First-principles data

Calculations on TiTaGe4 [F222] (-0.5% biaxial strain in the (100) plane) with DFT-PBE yield a density of states within about 0.2 eV of the Fermi level of 0.337 states/eV per atom, an energy relative to the unstrained cell of 0.856 meV/atom and a mean in-plane stress, positive in tension of -1.557 GPa.
With DFT-PBE, we obtain for In4NAs3 [R3m] (+1.2% biaxial strain in the (10-10) plane) a density of states within about 0.2 eV of the Fermi level of 0.104 states/eV per atom.
Calculations on hafnium(III) nitride [P63/mmc] (initial space group P63/mmc) with r2SCAN+rVV10 yield a density of states within about 0.2 eV of the Fermi level of 0.251 states/eV per atom and a mean Fermi velocity of 5.135 10⁵ m/s.
With DFT-PBEsol, we obtain for PdNiSn2 [P-3m1] a density of states within about 0.2 eV of the Fermi level of 0.503 states/eV per atom and a mean Fermi velocity of 7.296 10⁵ m/s.
With DFT-PBE, we obtain for IrCo2Ni [Pmm2] a density of states within about 0.2 eV of the Fermi level of 1.099 states/eV per atom, a mean Fermi velocity of 2.629 10⁵ m/s, a spin polarisation near the Fermi level of -31.89 %, a largest spin moment on one atom of 1.846 μB, a Drude plasma energy (mean over directions) of 4.984 eV and a resistivity times mean free path, ρλ (mean over directions) of 7.401 10⁻¹⁶ Ω m².
Calculations on tantalum disilicide [Fddd] with DFT-PBE yield a density of states within about 0.2 eV of the Fermi level of 0.282 states/eV per atom.
With DFT-r2SCAN, we obtain for bcc elemental tantalum a density of states within about 0.2 eV of the Fermi level of 1.267 states/eV per atom and a mean Fermi velocity of 6.117 10⁵ m/s.
Calculations on VZr2N3 [I4/mmm] (keeping the HfZr2N3 lattice) with WC yield a density of states within about 0.2 eV of the Fermi level of 0.538 states/eV per atom, a spin polarisation near the Fermi level of 37.87 % and a largest spin moment on one atom of 1.587 μB.
Calculations on an ultrathin sheet of Ni2AsI with rSCAN yield a density of states within about 0.2 eV of the Fermi level of 0.750 states/eV per atom, a spin polarisation near the Fermi level of -45.41 % and a largest spin moment on one atom of 0.656 μB.
With DFT-PBEsol, we obtain for WVN2 [P4/mmm] (remark: doubtful) a density of states within about 0.2 eV of the Fermi level of 0.706 states/eV per atom and a mean Fermi velocity of 4.670 10⁵ m/s.
Calculations on dimanganese phosphide [P-62m] (ISPIN = 1) with DFT-PBE yield a density of states within about 0.2 eV of the Fermi level of 1.127 states/eV per atom and an energy relative to the ferromagnetic start of 152.2 meV per Mn atom.
With DFT-PBE, we obtain for TiTaSiGe [Cm] (+1.8% shear, axes [001] and [010]) a density of states within about 0.2 eV of the Fermi level of 0.499 states/eV per atom, a mean Fermi velocity of 4.375 10⁵ m/s, an energy relative to the unstrained cell of 0.950 meV/atom and a shear stress of 0.996 GPa.
With DFT-PBEsol, we obtain for CaSrFeBiO6 [F-43m] (remark: not the ground state) a density of states within about 0.2 eV of the Fermi level of 0.297 states/eV per atom, a spin polarisation near the Fermi level of -82.50 % and a largest spin moment on one atom of 2.425 μB.
With DFT-PBE, we obtain for WTiO4 [Cmmm] a density of states within about 0.2 eV of the Fermi level of 0.599 states/eV per atom, a shear modulus (Hill average) of 106.0 GPa and a Young's modulus (Hill average) of 276.8 GPa.
Calculations on WRuC [R3m] with DFT (LDA) yield a density of states within about 0.2 eV of the Fermi level of 0.616 states/eV per atom and a mean Fermi velocity of 3.375 10⁵ m/s.
With DFT-PBEsol, we obtain for an ultrathin sheet of Sn2WCrS8 (remark: doubtful: the average over energy may be far from the value at the Fermi level itself, and can even change the other way) a density of states within about 0.2 eV of the Fermi level of 0.394 states/eV per atom.
With PW91, we obtain for TaNbAsP [Imm2] (uniaxial strain ∥ [100]: -1%) a density of states within about 0.2 eV of the Fermi level of 0.152 states/eV per atom and a mean Fermi velocity of 3.368 10⁵ m/s.
Calculations on an ultrathin sheet of NbMoS4 with DFT (LDA) yield a density of states within about 0.2 eV of the Fermi level of 0.499 states/eV per atom.
With DFT-PBE, we obtain for La2FeNiGa4 [Amm2] a density of states within about 0.2 eV of the Fermi level of 0.732 states/eV per atom, a spin polarisation near the Fermi level of -7.29 % and a largest spin moment on one atom of 2.020 μB.
Calculations on Be5Hf [P6/mmm] with DFT-PBE yield a density of states within about 0.2 eV of the Fermi level of 0.229 states/eV per atom, a shear modulus (Hill average) of 116.7 GPa, a Young's modulus (Hill average) of 270.2 GPa, an elastic constant C11 of 256.7 GPa, an elastic constant C12 of 87.17 GPa and an elastic constant C13 of 54.62 GPa.
Calculations on Zr2CSi [Pmmn] (at 4.5 GPa) with DFT (LDA) yield a density of states within about 0.2 eV of the Fermi level of 0.266 states/eV per atom.
With DFT-PBEsol, we obtain for CoAg [P-6m2] (-3% equibiaxial strain in (11-20)) a density of states within about 0.2 eV of the Fermi level of 1.193 states/eV per atom, a mean Fermi velocity of 2.839 10⁵ m/s, a spin polarisation near the Fermi level of -75.36 %, a largest spin moment on one atom of 1.727 μB and a mean in-plane stress, positive in tension of -6.186 GPa.
Calculations on MoCu [R-3m] with DFT (LDA) yield a density of states within about 0.2 eV of the Fermi level of 0.722 states/eV per atom and a mean Fermi velocity of 5.858 10⁵ m/s.
With PBE+D3, we obtain for AuCu3-type LaBi3 a density of states within about 0.2 eV of the Fermi level of 0.559 states/eV per atom.